When an O atom (bonded to 2 In and 1 Ga at 1.83 to 2.11 Å) in InGaZnO4 (amorphous, low density, 5.24 g/cm³) (no defects, quench #1) is calculated with r2SCAN meta-GGA (remark: such values missed their lab check; a learned potential made the glass), the ¹⁷O QCC (C_Q) is 5.94 MHz and the electric-field-gradient (EFG) asymmetry η is 0.14.
When an O atom (bonded to 1 In and 3 Zn at 1.92 to 2.29 Å) (the lower in coupling of 2 such) in a-In–Ga–Zn–O with cation ratio In:Ga:Zn = 1:1:2 (no defects, quench #6) is calculated with HSE06 on r2SCAN geometries (remark: such values missed their lab check; a learned potential made the glass; the sign means little, as η is near 1), the ¹⁷O QCC (C_Q) is 2.13 MHz.